First-principles data

| Crystal | System | Theory | Remark | ΔE$_{ads}$ before reaction (negative if bound) [eV] |
|---|---|---|---|---|
| clean GaAs(001)-c(4×4)β | reaction NH2N(CH3)2(g) → NH2* + N(CH3)2* (dissociative adsorption) at the two atoms of one dimer (bare As and bare As), the dimer is the middle one of its block, 1.28 nm² cell | r²SCAN+rVV10 | not checked against measurements | -0.52 |